formula; case; method; remark; dε(+1/0)/dP, referenced to the VBM [meV/GPa]; pressure coefficient of the energy separation from the (+1/0) level up to the CBM [meV/GPa]
rhombohedral LaAlO3; O vacancy paired with La-site Ca (V_O–Ca_La), lowest-energy configuration for each charge state; r2SCAN; "rough, as the host's stress is far from linear; not checked against measurements"; -3; -3